Computed values

RbCr₅S₈ (space group #12) by DFT (r2SCAN) → Cr–S nearest-neighbor distance 2.36 Å, Rb–S nearest-neighbor distance 3.41 Å
TaMoO4 (space group I41md) by r2SCAN+U → Mo–O nearest-neighbor distance 1.96 Å, Ta–O nearest-neighbor distance 1.97 Å
InMo4O6 (space group P4/mbm) by DFT (r2SCAN) → Mo–O nearest-neighbor distance 2.04 Å, In–O nearest-neighbor distance 2.40 Å
Ca₂NiTe₄O₁₀Cl₂ (space group #2) by r2SCAN+U → Te–O nearest-neighbor distance 1.84 Å, Ni–O nearest-neighbor distance 2.01 Å, Ca–O nearest-neighbor distance 2.28 Å, Ni–Cl nearest-neighbor distance 2.48 Å
henmilite (Ca2Cu[B(OH)4]2(OH)4) (space group P-1) by DFT (r2SCAN) → H–O nearest-neighbor distance 0.96 Å, B–O nearest-neighbor distance 1.47 Å, Cu–O nearest-neighbor distance 1.93 Å, Ca–O nearest-neighbor distance 2.39 Å
CaAs₂ (space group #11) by DFT (r2SCAN) → As–As nearest-neighbor distance 2.50 Å, Ca–As nearest-neighbor distance 3.04 Å
K₂CuF₄ (potassium tetrafluorocuprate(II)) (space group #64) by DFT (r2SCAN) → Cu–F nearest-neighbor distance 1.90 Å, K–F nearest-neighbor distance 2.61 Å
Al6(BO3)5F3 (space group P63/m) by DFT (r2SCAN) → B–O nearest-neighbor distance 1.36 Å, Al–F nearest-neighbor distance 1.81 Å
CuSbF₇ (space group #74) by DFT (r2SCAN) → Cu–F nearest-neighbor distance 1.84 Å, Sb–F nearest-neighbor distance 1.86 Å
GdAl₂₂O₃₄ (space group #2) by DFT (r2SCAN) → Al–O nearest-neighbor distance 1.72 Å, Gd–O nearest-neighbor distance 2.38 Å
Na₃AgS₂ (space group #72) by DFT (r2SCAN) → Ag–S nearest-neighbor distance 2.39 Å, Na–S nearest-neighbor distance 2.75 Å
Ag₂P₂O₇ (space group #15) by DFT (r2SCAN) → P–O nearest-neighbor distance 1.50 Å, Ag–O nearest-neighbor distance 2.10 Å
RbCuO₂ (space group #63) by DFT (r2SCAN) → Cu–O nearest-neighbor distance 1.82 Å, Rb–O nearest-neighbor distance 2.81 Å
BaSb₂O₄ (space group #12) by r2SCAN+rVV10 → Sb–O nearest-neighbor distance 1.91 Å, Ba–O nearest-neighbor distance 2.66 Å
CsZn₂HP₂O₈ (space group #64) by DFT (r2SCAN) → H–O nearest-neighbor distance 1.20 Å, P–O nearest-neighbor distance 1.53 Å, Zn–O nearest-neighbor distance 1.93 Å, Cs–O nearest-neighbor distance 3.15 Å
Mg6CoO8 (space group Fm-3m) by r2SCAN+U → Co–O nearest-neighbor distance 1.90 Å, Mg–O nearest-neighbor distance 2.08 Å
Li2HfF6 (space group P-31m) by DFT (r2SCAN) → Li–F nearest-neighbor distance 2.00 Å, Hf–F nearest-neighbor distance 2.01 Å
3R-tungsten diselenide (space group #160) by r2SCAN+rVV10 → W–Se nearest-neighbor distance 2.53 Å
CaMgNiH4 (space group P213) by DFT (r2SCAN) → Ni–H nearest-neighbor distance 1.56 Å, Mg–H nearest-neighbor distance 2.10 Å, Ca–H nearest-neighbor distance 2.45 Å
LiCl·H2O (space group Cmcm) by DFT (r2SCAN) → O–H nearest-neighbor distance 0.98 Å, Li–O nearest-neighbor distance 2.00 Å, H–Cl nearest-neighbor distance 2.21 Å
ZnSeO₄ (zinc selenate) (space group #63) by DFT (r2SCAN) → Se–O nearest-neighbor distance 1.63 Å, Zn–O nearest-neighbor distance 2.00 Å
pyrochlore lutetium pyrogermanate (space group #227) by DFT (r2SCAN) → Ge–O nearest-neighbor distance 1.90 Å, Lu–O nearest-neighbor distance 2.12 Å
AgIn4AlTe8 (space group P-42m) by r2SCAN+rVV10 → Al–Te nearest-neighbor distance 2.65 Å, In–Te nearest-neighbor distance 2.77 Å, Ag–Te nearest-neighbor distance 2.78 Å
Ruddlesden–Popper Nd₂Ti₂O₅S₂ by DFT (r2SCAN) → Ti–O nearest-neighbor distance 1.79 Å, Nd–O nearest-neighbor distance 2.51 Å, Nd–S nearest-neighbor distance 2.86 Å